Simulation summary

| Compound | Symmetry | Method | net spin moment [μ_B/atom] |
|---|---|---|---|
| orthorhombic Ga1 O3 Sc1 | Pnma, #62 | r²SCAN | 0.00 |